Simulation summary

Cl/c-TaN(100) (cubic phase) with 15.6 Cl atoms nm⁻² adsorbed on the originally clean surface, 0.77 nm² cell by r²SCAN+rVV10 (remark: a rebuilt layer, which a real surface needn't reach; from a provisional projection; r2SCAN+rVV10's magnetism here may be an artefact; the slab may be too thin; the starting surface has a lower form) → ⟨ICOHP⟩ of intact Ta–N back bonds before modification (lifted surface Ta bearing 1 added Cl) -3.29 eV, ⟨ICOHP⟩ of intact Ta–N back bonds after modification (lifted surface Ta carrying 1 added Cl) -3.87 eV
AlN(10-10), with one OH on each top Al and one H on each top N, after replacing 4.3 OH per nm² by Cl, 0.93 nm² cell by r²SCAN+rVV10 (remark: from a provisional projection; the starting surface has a lower form) → mean ICOHP of the intact Al–N back bonds before modification, for surface Al bonded to 1 Cl of the added atoms -5.43 eV, mean ICOHP of the intact Al–N back bonds after modification, for surface Al bonded to 1 added Cl -5.38 eV
GaN(0001) with 75% of the surface Ga atoms terminated by OH and 25% by H2O, after replacement of 5.7 OH/nm² with Br, 1.05 nm² cell by r²SCAN+rVV10 (remark: a rebuilt layer, which a real surface needn't reach; from a provisional projection; the polar slab has an unscreened field; the starting surface has a lower form) → mean ICOHP of the intact Ga–N back bonds before modification, for surface Ga bonded to 1 Br of the added atoms -5.77 eV, mean ICOHP of the intact Ga–N back bonds after modification, for surface Ga bonded to 1 added Br -5.59 eV
β-Si3N4(0001) precovered with 6.0 F/nm² and 6.0 NH/nm², with 0.7 N/nm² each then replaced by 3 F, 1.50 nm² cell by r²SCAN+rVV10 (remark: a rebuilt layer, which a real surface needn't reach; from a provisional projection) → ⟨ICOHP⟩ of intact Si–N back bonds before modification (lifted surface Si bearing 2 added F) -8.20 eV, ⟨ICOHP⟩ of intact Si–N back bonds after modification (lifted surface Si carrying 2 added F) -8.58 eV